Task: estimate the PBEsol result for HfTaCu (P4/nmm).
Answer: energy of formation 0.06 eV per atom

Q: What does HSE06 give for Na<sub>2</sub>PbSe<sub>2</sub> (P-3m1)?
A: The energy of formation is -0.92 eV per atom.

Q: What does r2SCAN give for TiGaO<sub>3</sub> (R-3)?
A: The energy of formation is -2.57 eV per atom.

Q: What does PBEsol give for Sc<sub>2</sub>Ni<sub>2</sub>Ge (Immm)?
A: The energy of formation is -0.70 eV per atom.

Q: What does MACE-MPA-0 (machine-learned potential) give for BaSrCa<sub>2</sub>I<sub>8</sub> (Immm)?
A: The energy of formation is -1.83 eV per atom.

Q: What does r2SCAN-L give for Ca<sub>2</sub>Pd<sub>2</sub>Sn (Immm)?
A: The energy of formation is -0.77 eV per atom.

Task: estimate the r2SCAN result for HgBiSbF<sub>8</sub> (Cm).
Answer: energy of formation -2.25 eV per atom

Task: estimate the OFR2 result for AlBaPdSi₂ (I4mm, tetragonal).
Answer: energy of formation -0.50 eV per atom

Task: estimate the SevenNet-0+D3(BJ) (machine-learned potential) result for ZrTeHCl (R3m).
Answer: energy of formation -1.13 eV per atom

Q: What does PBEsol give for NaInO<sub>2</sub> (R3m)?
A: The energy of formation is -1.67 eV per atom.

Q: What does PET-OMat-S (machine-learned potential) give for Cd<sub>4</sub>S<sub>3</sub>Te (Pmn2<sub>1</sub>)?
A: The energy of formation is -0.59 eV per atom.

Q: What does LDA give for In<sub>2</sub>AlAsSb<sub>2</sub> (I-4m2)?
A: The energy of formation is -0.15 eV per atom.

Task: estimate the SevenNet-l3i5 (machine-learned potential) result for MgLuNO (Pmma).
Answer: energy of formation -2.18 eV per atom

Task: estimate the PET-MAD-S 1.6 (machine-learned potential) result for CaMgPd<sub>6</sub> (P4/mmm).
Answer: energy of formation -0.49 eV per atom

Q: What does r2SCAN give for Sn<sub>2</sub>Pb<sub>3</sub>Si<sub>3</sub> (R3m)?
A: The energy of formation is 0.30 eV per atom.

Q: What does HSE06 give for Al7P5Sb2 (R3m)?
A: The energy of formation is -0.54 eV per atom.